Calculated properties

DFT (r2SCAN) run on ErPd5Si (P4/mmm) finished: formation enthalpy = -0.88 eV/atom
DFT (LDA) run on LiRu3Al4 (Pmmm) finished: formation enthalpy = -0.59 eV/atom